DFT results

Compound & Symmetry & System & Method & Remark & Result \\
\hline
Ca$_2$ZnTeO$_6$ & #146 & antimony substitutional on calcium (site 1 of 2), site fraction 1/6 & MS1 & - & calculated widest gap near the Fermi level 1.156 eV; calculated gap between filled and empty levels 0.000 eV \\
La$_2$AgP$_2$O & #12 & (110) facet, thickness t = 4.0 Å & DFT (r2SCAN) & - & ionization energy 2.9 eV \\
Ca$_2$PdIn & #123 & mercury substitutional on indium, site fraction 1/8 & vdW-DF-cx & doubtful: it includes the strain energy of another functional's geometry & substitution energy -0.6 eV \\
AgZn$_4$In & #216 & cadmium substitutional on zinc, site fraction 1/16 & DFT (r2SCAN) & - & lattice constant a 7.487 Å; mean distance from the doped site to its 6 nearest neighbours 2.907 Å; change in volume per atom 5.219 % \\
Mg$_4$CuGa & #15 & (001) facet, thickness t = 4.8 Å & SG4 & - & work function 3.5 eV \\
Ti3Nb2Al2C3 & R-3m & neutral N interstitial, 40-atom cell, from the pure elements & DFT (r2SCAN) & - & formation energy -0.4 eV \\
Ge4Si11C & Pm & neutral Si vacancy (site 6 of 11), 32-atom cell & r2SCAN+D3(BJ) & - & density of states within about 0.4 eV of the Fermi level 0.129 states/eV per atom \\
HfPt$_3$S$_8$ & #12 & bismuth substitutional on platinum (site 2 of 2), site fraction 1/9 & HSE06+D3(BJ) & doubtful: a hybrid seldom loses a moment, so this one has probably kept a false state from its start & calculated widest gap near the Fermi level 0.697 eV; calculated gap between filled and empty levels 0.000 eV; net spin moment of the cell 0.000 μB; largest spin moment on one atom 0.000 μB \\
MnGa2O4 & I-4 & neutral Mn vacancy, 35-atom cell & HISS & doubtful & calculated widest gap near the Fermi level 2.677 eV \\
AgAu2InSb2 & P-4m2 & Pb substituting for Ag, 1 in 4 & r2SCAN+SOC & - & density of states within about 0.4 eV of the Fermi level 0.339 states/eV per atom \\
Ta2WVS8 (tantalum tungsten vanadium sulfide) & P-6m2, #187 & bismuth-on-tantalum substitution, sublattice concentration 1/6 & rVV10 & - & density of states within about 0.4 eV of the Fermi level 0.400 states/eV per atom; spin polarisation near the Fermi level -13.86 %; largest spin moment on one atom 0.860 μB \\
K4Pd2H6BrCl & Imm2 & - & PET-OMat-S (machine-learned potential) & - & bulk modulus 11 GPa \\
Hf$_6$PdSb & #200 & - & DFT (r2SCAN) & - & bulk modulus 124 GPa \\
Hf$_4$Zr$_2$CN$_5$ & #12 & (010) facet, thickness t = 4.8 Å & DFT (r2SCAN) & - & density of states within about 0.2 eV of the Fermi level 0.514 states/eV per atom \\
RbSO2H & C2/m, #12 & selenium-on-oxygen substitution (site 2 of 3), sublattice concentration 1/16 & SCAN0 & - & calculated widest gap near the Fermi level 4.477 eV; calculated gap between filled and empty levels 4.477 eV \\
ReMoAu$_{10}$ & #44 & - & PET-OMat-S (machine-learned potential) & - & bulk modulus 154 GPa \\
antiperovskite Ca3TlN & - & Cd_Ca, sublattice concentration 1/24 & DFT (r2SCAN) & doubtful & substitution energy 1.4 eV \\
Hf$_2$TiInC & #123 & neutral carbon vacancy, 30-atom supercell, referenced to the pure elements & DFT (r2SCAN) & - & formation energy 2.4 eV \\
Cs$_2$LuAgBr$_6$ & #225 & neutral cesium vacancy, 30-atom supercell, referenced to the pure elements & DFT (r2SCAN) & - & formation energy 5.3 eV \\
LiF$_2$H & #166 & (10-10) facet, thickness t = 5.2 Å & DFT (PBEsol) & - & electron affinity 2.1 eV \\
ScGeO & P4/nmm & (100) surface, 3.7 Å film & vdW-DF-C09 & - & calculated band gap 0.0 eV \\
Ti$_4$MoN$_4$ & #87 & - & PET-MAD-S 1.6 (machine-learned potential) & - & shear modulus (Hill average) 142.3 GPa; Young's modulus (Hill average) 358.8 GPa; elastic constant C11 462.9 GPa; elastic constant C12 182.5 GPa; elastic constant C13 109.1 GPa; elastic constant C33 517.3 GPa \\
Sc2InAl3N6 & P-3m1 & B substituting for Al (site 2 of 2), 1 in 12 & PET-OMAD-S (machine-learned potential) & - & substitution energy 4.1 eV \\
HfTaNb2S8 & - & N substituting for S (next to 2 Nb and 1 Ta) in a sheet, 1 in 24 & rMS-RPBEl & doubtful & work function 5.3 eV \\